{"compound": "monoclinic Sr₂Mg₂GaSn", "space_group": "P2₁/m", "method": "HISS", "mean atomic volume [Å³ per atom]": 29.3}
{"compound": "Y3Al2S6", "space_group": "C2/m", "method": "DFT (r2SCAN)", "mean atomic volume [Å³ per atom]": 20.4}
{"compound": "orthorhombic BSe", "space_group": "Fmm2", "method": "r2SCAN+D3(BJ)", "mean atomic volume [Å³ per atom]": 16.4}
{"compound": "rhombohedral Sc₄Tl₃InSe₈", "space_group": "R3̄m", "method": "DFT (r2SCAN)", "mean atomic volume [Å³ per atom]": 26.0}
{"compound": "trigonal Rb₂KRhCl₆", "space_group": "P3̄m1", "method": "r2SCAN+rVV10+SOC", "mean atomic volume [Å³ per atom]": 31.4}
{"compound": "tetragonal Co₄Pt₅Ni₄", "space_group": "I4/m", "method": "DFT-PBEsol", "mean atomic volume [Å³ per atom]": 12.4}
{"compound": "monoclinic HfPtSe₃Te", "space_group": "Cm", "method": "rVV10", "mean atomic volume [Å³ per atom]": 25.7}
{"compound": "M-fergusonite LuNbO₄", "method": "PET-OMat-S+D3(BJ) (machine-learned potential)", "mean atomic volume [Å³ per atom]": 11.9}
{"compound": "tetragonal EuIn₂Ir₄Ge₄", "space_group": "I4̄2m", "method": "DFT (r2SCAN)", "mean atomic volume [Å³ per atom]": 19.1}
{"compound": "monoclinic AgCuAlGaSe₂Te₂", "space_group": "C2", "method": "PET-MAD-S 1.6 (machine-learned potential)", "mean atomic volume [Å³ per atom]": 26.0}
{"compound": "triclinic BaCdS₂O₈", "space_group": "P1̄", "method": "DFT-PBEsol", "mean atomic volume [Å³ per atom]": 13.4}
{"compound": "orthorhombic K₂CuNbSe₄", "space_group": "Fddd", "method": "hybrid DFT (HSE06)", "mean atomic volume [Å³ per atom]": 30.2}
{"compound": "La2PTe", "space_group": "R3m", "method": "PET-OMat-S (machine-learned potential)", "mean atomic volume [Å³ per atom]": 30.8}
{"compound": "monoclinic PtCd₃Ag", "space_group": "Cm", "method": "DFT-PBEsol", "mean atomic volume [Å³ per atom]": 17.8}
{"compound": "GdCo2B2", "space_group": "I4/mmm", "method": "PET-OMat-S (machine-learned potential)", "mean atomic volume [Å³ per atom]": 12.1}
{"compound": "triclinic CsKScInO₄", "space_group": "P1̄", "method": "hybrid DFT (HSE06)", "mean atomic volume [Å³ per atom]": 15.5}